Calculations on [TiO(C2H4NO2)2(OH)2]²⁻(aq) (octahedral, singlet, ligand bound by 2 amine N and 1 carboxyl O; ligand, in any protonation state: glycinate) with B3LYP-D4/C-PCM with 12 explicit outer waters yield a ⟨r(Ti–O_carboxyl)⟩ of 2.096 angstrom, a Ti–N(ligand amine) distance (mean) of 2.339 angstrom, a mean Ti–oxo bond distance of 1.699 angstrom, an average Ti–OH bond length of 1.933 angstrom, a number of solute–outer water hydrogen bonds with the solute as donor of 1 and a number of hydrogen bonds donated to the solute by outer-shell water molecules of 11.